First-principles data

## VCr2SiC4 (P3m1)
hybrid DFT (HSE06) results
computed energy band gap: 0.00 eV